Simulation summary

1. Zn2SiO4 glass, reaction Si-O + H2 → Si-H + H-O of one molecule with one Si-O bond, lowest value found among bonds of this type: PBE0-D3(BJ) on r2SCAN+rVV10 geometries (remark: the same calculation in r2SCAN+rVV10 missed its lab check on reaction energies; a learned potential made the glass; the search is unsure in glasses with a metal; reducing the cations instead may be far more favourable) reaction energy ΔE referenced to the isolated molecule and the bare glass, negative if favorable 0.16 eV
2. elementary step CH3CH2I* → CH2CH2I* + H* on Cl-covered Ir(111) with 7.8 preadsorbed Cl atoms per nm², slab cell with a surface area of 1.03 nm²: RPBE//rev-vdW-DF2 (remark: not checked against measurements; the search may have missed a lower arrangement of the layer) reaction energy E_rxn, non-interacting separate adsorbates 1.15 eV
3. dissociation of adsorbed SiCl2OCH3 to adsorbed CH3O and SiCl2 on Si-terminated HfSi(210) (lattice constants b < c < a): optB88-vdW//rev-vdW-DF2 (remark: not checked against measurements) reaction energy E_rxn, non-interacting separate adsorbates 0.14 eV
4. AlF2I* → AlFI* + F* on the Al-terminated NiAl(100) surface: optB88-vdW//rev-vdW-DF2 (remark: this method puts whole depositions too far uphill) reaction energy E_rxn, non-interacting separate adsorbates 0.16 eV
5. formation of CCCHCC* and H* from CHCCHCC* on the Al/Co-terminated CoAl(110) slab with AlCl preadsorbed at a surface density of 5.5 nm⁻², slab cell with a surface area of 0.91 nm²: rev-vdW-DF2 (remark: not checked against measurements; an adsorbed state may be short-lived) reaction energy E_rxn, non-interacting separate adsorbates -0.25 eV
6. reaction Ta(NH2)(Cp)* → Ta(NH2)* + (Cp)* on N-terminated ε-TaN(10-11): r2SCAN+rVV10//rev-vdW-DF2 (remark: this method puts whole depositions too far uphill) reaction energy E_rxn, non-interacting separate adsorbates 0.68 eV
7. HI_ads + O_ads -> OH_ads + I_ads on Ni2Al3(10-11) (Al-terminated): r2SCAN+rVV10//rev-vdW-DF2 (remark: not checked against measurements) reaction energy E_rxn, non-interacting separate adsorbates -1.63 eV
8. fluorinated β-Ga2O3(010) with 11.6×10¹⁴ F/cm², ligand transfer F* + BCl3 → Cl* + BFCl2, which hands Cl to a top Ga atom (originally bonded to 3 F and 2 O), 1.37 nm² slab cell: HSE06-D3(BJ)//r2SCAN+rVV10 (remark: not checked against measurements; the ligand ends on another atom; the surface is metastable, as it has a lower form) ΔE_rxn (separated reactants → separated products) -0.99 eV
9. H-terminated Ge(111) (one H per surface Ge atom), etch step (*Ge)GeF3 + HF(g) + HF(g) → *GeH + GeF4(g) + HF(g) (HF breaking the last Ge-Ge back bond, with a second HF as the proton's relay; once the site has reacted with 2 HF), A_cell = 1.25 nm²: RPBE//r2SCAN+rVV10 (remark: not checked against measurements; may include the relief of strain in an etched pit; other bonds change too) adsorbed product complex energy with respect to the isolated reactants 1.02 eV
10. the reaction SiF2* → SiF* + F* on Si-terminated ZrSi2(021) (axes c < a < b): r2SCAN+rVV10//rev-vdW-DF2 (remark: not checked against measurements) reaction energy E_rxn, non-interacting separate adsorbates -0.24 eV
11. α-AlF3(01-12) with one extra AlF3 formula unit, ligand transfer F* + Ga(NMe2)3 → NMe2* + GaF(NMe2)2, which hands NMe2 to the added Al atom (originally bonded to 5 F), 1.92 nm² slab cell: rev-vdW-DF2//r2SCAN+rVV10 (remark: not checked against measurements; the product has a lower form) ΔE_rxn (separated reactants → separated products) 0.54 eV, ΔE_des of the gaseous product 2.51 eV
12. fluorinated (110) surface of rutile TiO2 carrying 5.2 F/nm² in terminal positions and 5.2 F/nm² in bridging positions, etch step *TiF + *O + HF(g) + H2O(g) → *TiF-F + *O-H + H2O(g) (HF splitting its H-F bond over TiF and O, with H2O as the proton's relay), 1.15 nm² slab cell: ωB97M-V//r2SCAN+rVV10 (remark: not checked against measurements; sensitive to the slab's thickness; the product is barely a minimum; the surface is metastable, as it has a lower form) final-state energy before desorption, relative to the separated reactants 0.17 eV